First-principles data

| Crystal | Space group | System | Method | Remark | Result | lab value |
|---|---|---|---|---|---|---|
| hexagonal Hf5CuSn3 | #193 | P = 8 GPa | vdW-DF-cx | - | density of states within about 0.4 eV of the Fermi level 0.664 states/eV per atom | - |
| tetragonal VSi5C6 | #115 | - | PBEsol | - | density of states within about 0.4 eV of the Fermi level 0.197 states/eV per atom | - |
| monoclinic HfTi5C3N3 | #8 | biaxially strained by +3.6% in the (100) plane | rSCAN | - | density of states within about 0.4 eV of the Fermi level 0.314 states/eV per atom | - |
| monoclinic W2NbCN2 | #8 | Cm-ordered, unlike-pair fraction 67% | PBE | - | density of states within about 0.4 eV of the Fermi level 0.385 states/eV per atom; energy relative to the Pm order 10.39 meV/atom | - |
| cubic Ti4Co3Ni5Sn4 | #215 | at the lattice parameters of V4Co3Ni5Sn4 | PBEsol | doubtful: the average over energy may be far from the value at the Fermi level itself, and can even change the other way | density of states within about 0.4 eV of the Fermi level 0.855 states/eV per atom | - |
| V2NbMoO8 | Cmmm | -2% biaxial strain in the (100) plane | PBE | - | density of states within about 0.4 eV of the Fermi level 0.477 states/eV per atom; spin polarisation near the Fermi level 46.12 %; largest spin moment on one atom 1.313 μB; energy relative to the unstrained cell 15.21 meV/atom; mean in-plane stress, positive in tension -11.59 GPa | - |
| tetragonal Mn2CuAuIn8 | #89 | - | revTPSS | - | density of states within about 0.4 eV of the Fermi level 0.508 states/eV per atom; spin polarisation near the Fermi level 1.74 %; largest spin moment on one atom 3.468 μB | - |
| hexagonal HfMoN2 | #174 | under uniaxial strain of +1% in the [0001] direction | WC | - | density of states within about 0.4 eV of the Fermi level 0.199 states/eV per atom; energy relative to the unstrained cell 1.913 meV/atom; uniaxial stress, positive in tension 5.135 GPa | - |
| MnP-type nickel monosilicide | #62 | - | PBE | - | density of states within about 0.4 eV of the Fermi level 0.289 states/eV per atom | - |
| hexagonal In2AlB3P6 | #174 | - | r²SCAN+rVV10 | doubtful | density of states within about 0.4 eV of the Fermi level 0.061 states/eV per atom | - |
| orthorhombic Ta3SbSe10 | #25 | - | RPBE | - | density of states within about 0.4 eV of the Fermi level 0.555 states/eV per atom | - |
| orthorhombic TiZr2Ta5Si4 | #35 | uniaxially strained by -3% along [010], zero transverse strain | rSCAN | - | density of states within about 0.4 eV of the Fermi level 0.542 states/eV per atom | - |
| tetragonal tantalum (Ta) | #139 | - | r²SCAN+rVV10 | - | density of states within about 0.4 eV of the Fermi level 1.096 states/eV per atom | - |
| cobalt pentlandite (Co9S8) | - | +2% biaxial strain parallel to (001), zero out-of-plane strain | PBEsol | - | density of states within about 0.4 eV of the Fermi level 0.447 states/eV per atom; energy relative to the unstrained cell 10.71 meV/atom; mean in-plane stress, positive in tension 6.365 GPa | - |
| orthorhombic Hf2ZrC3 | #65 | - | LDA | - | density of states within about 0.4 eV of the Fermi level 0.146 states/eV per atom | - |
| Ga6N5P | P3m1 | - | PBE+D3 | - | density of states within about 0.4 eV of the Fermi level 0.044 states/eV per atom | - |
| monoclinic Ca3ZnCu2O6 | #10 | at the lattice parameters of Ca3CdCu2O6 | PBE | - | density of states within about 0.4 eV of the Fermi level 0.162 states/eV per atom | - |
| trigonal Mn3Co6Ga2Sb | #164 | - | PBE | - | density of states within about 0.4 eV of the Fermi level 0.489 states/eV per atom; largest spin moment on one atom 2.962 μB | - |
| Mn2CoAuP2 | Pmn21 | - | revPBE | - | density of states within about 0.4 eV of the Fermi level 0.662 states/eV per atom; spin polarisation near the Fermi level -5.32 %; largest spin moment on one atom 3.549 μB | - |
| orthorhombic HfVO4 | #26 | - | optB86b-vdW | - | density of states within about 0.4 eV of the Fermi level 0.227 states/eV per atom; spin polarisation near the Fermi level 76.10 %; largest spin moment on one atom 1.001 μB | - |
| hexagonal ZrCo6Ge3Si3 | #187 | under uniaxial strain of +0.8% in the [1-100] direction | AM05 | - | density of states within about 0.4 eV of the Fermi level 0.702 states/eV per atom | - |
| hexagonal WTi2ReS8 | #187 | biaxially strained by +1.6% in the (0001) plane | PBE+D3(BJ) | doubtful: the average over energy may be far from the value at the Fermi level itself, and can even change the other way | density of states within about 0.4 eV of the Fermi level 0.368 states/eV per atom; spin polarisation near the Fermi level 7.72 % | - |
| hexagonal iron germanide | - | FM state | PBEsol | - | density of states within about 0.4 eV of the Fermi level 0.843 states/eV per atom; spin polarisation near the Fermi level -48.60 %; largest spin moment on one atom 1.420 μB | FeGe (hexagonal, P6/mmm): ordered moment 1.67 μB (for Fe, 4.2 K) |
| tetragonal Li2Fe2PAs | #99 | AFM stacking of FM (110) layers | PBEsol | - | density of states within about 0.4 eV of the Fermi level 0.468 states/eV per atom; largest spin moment on one atom 1.004 μB | - |